KAuF4 [I4/mcm]
functional: PBEsol+D3(BJ)
remark: doubtful: it includes the strain energy of another functional's geometry
heat of formation: -1.68 eV per atom

CdZnW2O8 [P2]
functional: DFT-PBE
remark: without LO-TO splitting
ω_max(Γ): 869 cm^-1

Cd2Zn3S4Se [R3m], under biaxial strain of -1.2% in the (0001) plane
functional: DFT-PBE
electron band mass: 0.12 m_e

Mo2S3Se [P3m1], ε_[11-20] = +1.2%, uniaxial
functional: GFN1-xTB (tight binding)
remark: doubtful: it relaxed to a cell whose proportions differ from the given one's by over 8%
strain energy: 1.079 meV/atom
uniaxial stress (tension positive): 1.534 GPa

TiRu2IrO8 [Cmm2]
functional: PET-OMat-S (machine-learned potential)
volume per atom: 10.8 Å³ per atom

WZrS4, freestanding sheet
functional: vdW-DF-cx
heat of formation: -1.15 eV per atom

TaZrCN [P4/mmm]
functional: PET-OMat-S (machine-learned potential)
bulk modulus K: 272 GPa

hexagonal La2O3 [P-3m1]
functional: GW (G0W0 from PBE)
computed band gap: 5.15 eV
measured: band gap = 6.0 eV (approximate)